compound; system; method; remark; result
non-crystalline InGaZnO4; "Ga atom (bonded to 4 O; 3.86 Å from the defect) at interstitial H (charge -1; as H on metal; nearest metals Ga at 1.6 Å, Zn at 2.9 Å, Ga at 3.2 Å, In at 3.2 Å and Ga at 3.3 Å)"; LAK on r2SCAN geometries; "such values missed their lab check; a learned potential made the glass; usually not the lowest form at this charge"; quadrupole coupling C_Q of ⁷¹Ga 27.8 MHz
amorphous SiO2 with 4.1 OH per nm²; "reaction Ru(dmbd)(CO)3 → Ru(dmbd)(CO)2* + CO (Ru(dmbd)(CO)3 = tricarbonyl(2,3-dimethylbutadiene)ruthenium) at a full inhibitor layer of (dimethylamino)trimethylsilane (bound by SiMe3(NMe2) + H* → SiC3H9* + C2H7N; 2.8 per nm²), less one molecule per cell,, 1.45 nm² cell, gas at 10 Pa"; transition-state theory on ωB97M-V//r2SCAN+rVV10; "not checked against measurements; from a constrained structure, not a true saddle; one patch of a glass that a learned potential made; the constraint may raise the top; the slab has a lower form; the true top may be higher; with estimated vibrations"; log10 of the rate constant of the reaction from the adsorbed state in s⁻¹ (250 °C) -14.8